[r2SCAN] MgTl2SiTe4 (I-42m): elastic constant C33 = 57.86 GPa, elastic constant C44 = 11.52 GPa, polycrystalline Poisson's ratio ν (Hill average) = 0.290, aggregate compressional wave velocity V_P = 2.516 km s⁻¹, isotropic aggregate V_S = 1.368 km s⁻¹, θ_D^el = 142.5 K
[PBEsol] Y3CuZn2 (P4/mmm): elastic constant C33 = 102.3 GPa, elastic constant C44 = 39.61 GPa, polycrystalline Poisson's ratio ν (Hill average) = 0.289, aggregate compressional wave velocity V_P = 4.386 km s⁻¹, isotropic aggregate V_S = 2.388 km s⁻¹, θ_D^el = 286.6 K